MACE-MPA-0 (machine-learned potential) predicts that Mg₂AgPd₃Al₄ (space group P1) has a formation energy per atom of -0.51 eV per atom.